When neutral Ge_Pd in YPdZnGe2 in I-4m2 (supercell size: 25 atoms) is calculated with DFT-LDA, the DOS near E_F (about ±0.4 eV) is 0.347 states/eV per atom.

We ran HSE06 hybrid DFT on O substituting for C (site 1 of 3) in Hf5TiC3N3 in P3m1 (1 in 9) and found that its DOS near E_F (about ±0.4 eV) is 0.224 states/eV per atom.